{"compound": "GeInSbTe4", "space_group": "Cm", "method": "r2SCAN+rVV10", "crystal density [g/cm^3]": 6.311, "avg. NN distance r_NN [Å]": 2.919, "a-axis length [Å]": 28.25, "lattice parameter b [Å]": 4.206, "lattice constant c [Å]": 7.289, "interaxial angle β in the conventional cell [degrees]": 95.16, "experiment": "GeInSbTe4 (trigonal): density = 6.4722 g/cm³ (X-ray density from lattice parameters)"}
{"compound": "CoMgO2", "space_group": "P4/mmm", "method": "DFT-PBEsol", "remark": "not the ground state", "atomic volume [Å³/atom]": 9}
{"compound": "In5N2As2Sb", "space_group": "R3m", "system": "uniaxial strain ∥ [0001]: +2%, transverse dimensions constant", "method": "DFT-PBEsol", "computed energy gap [eV]": 0.0}
{"compound": "Pt4CoGe3", "space_group": "I4/mmm", "method": "DFT-PBEsol", "heat of formation [eV/atom]": -0.2}